First-principles data

Crystal	Symmetry	System	Functional	Result
MoAu	Cmme	on the lattice of NbAu	DFT (PBEsol)	mean carrier speed at the Fermi energy 4.791 10⁵ m/s
Cs2Ga2As2O	C2/m	+4.5% shear strain between [100] and [010]	hybrid DFT (HSE06)	average nearest-neighbor distance ⟨d_NN⟩ 2.434 Å; shortest Ga–neighbor distance in the first coordination shell 1.872 Å; longest Ga–neighbour distance in the first coordination sphere 1.872 Å